Calculated properties

Calculations on a recoiling O atom in HfO2 (monoclinic baddeleyite structure, axes a < b < c, β = 99°, bonded to 3 Hf, 192-atom cell at 0 K, kicked about 3° off [100], 34° from pointing at a bonded neighbour, on a line that passes 1.1 Å from the O atom 2.8 Å ahead) with r2SCAN molecular dynamics yield a maximum PKA displacement at a recoil energy of 29.7 eV of 5.02 Å.
With r2SCAN molecular dynamics, we obtain for a lattice N atom given an initial recoil energy in GaN [P63mc, hexagonal] (hexagonal wurtzite lattice, struck atom bound to 4 gallium atoms, cell of 192 atoms at 0 K, knocked in the [-0.79 -0.21 1 -0.34] direction, 40° from heading straight for a bonded atom, initial line of flight missing the gallium atom 1.5 Å ahead by 1.2 Å) a maximum PKA displacement at a recoil energy of 35.7 eV of 4.47 Å, a maximum PKA displacement at a recoil energy of 39.1 eV of 3.31 Å and a maximum PKA displacement at a recoil energy of 42.8 eV of 4.08 Å.
With r2SCAN molecular dynamics, we obtain for a lattice W atom given an initial recoil energy in S2W (2H, atom with 6 S neighbours, 150-atom supercell, 0 K, lattice constants from r2SCAN+rVV10, PKA direction ≈3° from [10-10], 65° from the direction to a bonded neighbour, path passing 1.4 Å from the W atom 2.8 Å along it) a maximum PKA displacement at a recoil energy of 32.6 eV of 2.57 Å, a maximum PKA displacement at a recoil energy of 35.7 eV of 3.00 Å, a maximum PKA displacement at a recoil energy of 42.8 eV of 3.06 Å, a maximum PKA displacement at a recoil energy of 51.4 eV of 3.52 Å, a maximum PKA displacement at a recoil energy of 61.6 eV of 3.84 Å and a maximum PKA displacement at a recoil energy of 74 eV of 4.08 Å.
Calculations on a lattice S atom given an initial recoil energy in MoS2 (2H, atom with 3 Mo neighbours, 150-atom supercell, 0 K, lattice constants from r2SCAN+rVV10, PKA direction ≈3° from [0001], 47° from the direction to a bonded neighbour, path passing 0.2 Å from the S atom 3.1 Å along it) with r2SCAN molecular dynamics yield a maximum PKA displacement at a recoil energy of 32.6 eV of 3.98 Å and a maximum PKA displacement at a recoil energy of 35.7 eV of 4.32 Å.
Calculations on a lattice As atom given an initial recoil energy in As2GaIn (CuAu-ordered zinc blende, struck atom bonded to 2 Ga and 2 In, 144-atom supercell at 0 K, kick along [-1 0.25 0.08], 41° off the nearest bond, aimed 1.6 Å wide of the Ga atom 1.9 Å ahead) with r2SCAN molecular dynamics yield a maximum PKA displacement at a recoil energy of 17.2 eV of 4.66 Å.
Calculations on a lattice Sb atom given an initial recoil energy in AlSb [F-43m, cubic] (144-atom cell, T = 0 K, struck atom bound to 4 Al atoms, initial momentum tilted about 3° from [-1-1-1] and 3° from the direction of a bonding partner, Al atom 2.7 Å forward along the recoil axis at a lateral offset of 0.1 Å) with r2SCAN molecular dynamics yield a maximum PKA displacement at a recoil energy of 14.3 eV of 2.67 Å, a maximum PKA displacement at a recoil energy of 17.2 eV of 3.33 Å, a maximum PKA displacement at a recoil energy of 20.6 eV of 3.80 Å, a maximum PKA displacement at a recoil energy of 22.6 eV of 4.00 Å and a maximum PKA displacement at a recoil energy of 24.8 eV of 4.18 Å.